Calculated properties

The point defect Mg_Hf in ferroelectric orthorhombic hafnium(IV) oxide (charge -1, spin 1/2, about C1 symmetry, nucleus: Hf with 7 O at 2.02 to 2.24 Å, 2.24 Å from the atom with the most spin) was studied in r2SCAN on HSE06 geometries (remark: this charge is never the stable one; the electron may be partly the host's own), where its atomic spin population (Voronoi partitioning) equals -0.010 electrons.

Within r2SCAN on HSE06 geometries, Os on Si's site in 4H-SiC (P63mc) (4H polytype, charge +1, spin 1/2, on the quasi-cubic site of Si, about Cs symmetry, nucleus: Os with 4 C at 1.95 to 1.98 Å, part of the defect and with the most spin) is found to have an atomic spin population (Voronoi partitioning) of 0.609 electrons.

Within PBEsol on HSE06 geometries, F_O–F_O in hafnium zirconate (HfZrO4) (Pc) (polar orthorhombic phase, Hf and Zr in alternate (001) planes, charge +1, spin 1/2, on the O site with 1 Hf and 2 Zr at a mean 2.11 Å and the O site with 2 Hf and 1 Zr at a mean 2.11 Å, about C1 symmetry, nucleus: F with 2 Zr at 2.18 to 2.30 Å, 1 Hf at 2.23 Å and 1 O at 2.47 Å, part of the defect, 2.18 Å from the atom with the most spin) (remark: this charge is never the stable one) is found to have an atomic spin population (Voronoi partitioning) of 0.022 electrons.

Within DD-PBE0 on HSE06 geometries, Cr_i–Zn_Si in elemental silicon-I (charge -1, spin 5/2, about C3v symmetry, nucleus: Si with 4 Si at 2.32 to 2.41 Å and 1 Cr at 2.51 Å, 2.51 Å from the atom with the most spin, mean of 3 alike) is found to have an atomic spin population (Voronoi partitioning) of 0.108 electrons.